α-Ga2O3(0001)–Ti interface; r2SCAN; γ_int -5.29 J m⁻²
ZnO(0001)–TiSb interface; r2SCAN; γ_int -2.38 J m⁻²
PtPb4 on InGaP2(001); r2SCAN; γ_int 0.59 J m⁻²
c-BN(110)–TiC interface; r2SCAN; γ_int 2.50 J m⁻²
InGaAs2(001)–VH2 interface; r2SCAN; γ_int 1.19 J m⁻²
CdSe(10-10)–Ca3Au interface; r2SCAN; γ_int -2.61 J m⁻²
YB2 on c-BN(001); r2SCAN; γ_int 3.23 J m⁻²
Si(110)–Ni3Si interface, with Zr segregated at the interface; r2SCAN; γ_int 0.13 J m⁻²
ZnS(110)–LaRh3 interface; r2SCAN; γ_int -0.51 J m⁻²
IrGa on BAs(001); r2SCAN; γ_int 0.96 J m⁻²
diamond(001)–Sc3Si5 interface; r2SCAN; γ_int 3.40 J m⁻²
BAs(110)–YNi interface; r2SCAN; γ_int -0.83 J m⁻²
Si(110)–Er3Si5 interface, with Sb segregated at the interface; r2SCAN; γ_int 0.52 J m⁻²
NbZn3 on 3C-SiC(110); r2SCAN; γ_int 2.56 J m⁻²
Si(001)–NiSi interface, with C segregated at the interface; r2SCAN; γ_int 1.44 J m⁻²
NbCr2 on InGaP2(001); r2SCAN; γ_int 0.15 J m⁻²
YIn on GaN(10-10); r2SCAN; γ_int -0.29 J m⁻²
α-Ga2O3(11-20)–Nb3Rh interface; r2SCAN; γ_int -2.48 J m⁻²
CdTe(110)–Zn interface; r2SCAN; γ_int 0.41 J m⁻²
Ge(001)–PdTe2 interface; r2SCAN; γ_int 0.68 J m⁻²
3C-SiC(001)–IrGa interface; r2SCAN; γ_int -0.16 J m⁻²
AlAs(001)–Tb interface; r2SCAN; γ_int -2.03 J m⁻²
Hf2Ga3 on AlGaN2(000-1); r2SCAN; γ_int 0.27 J m⁻²
La2Sn5 on Ga2AsSb(001); r2SCAN; γ_int -0.01 J m⁻²
Sb on AlAs(001); r2SCAN; γ_int 0.74 J m⁻²
6H-SiC(000-1)–AuCu interface; r2SCAN; γ_int 1.66 J m⁻²
AlN(000-1)–Sc5Pb3 interface; r2SCAN; γ_int 0.74 J m⁻²
Si(001)–TaPd3 interface; r2SCAN; γ_int -0.14 J m⁻²
InP(001)–Y5Sn3 interface; r2SCAN; γ_int -1.29 J m⁻²
Si(001)–Lu3Si5 interface, with As segregated at the interface; r2SCAN; γ_int 0.74 J m⁻²
Si(110)–Mo3Si interface, with B segregated at the interface; r2SCAN; γ_int 1.22 J m⁻²
Ga2AsSb(001)–NbNi3 interface; r2SCAN; γ_int 0.93 J m⁻²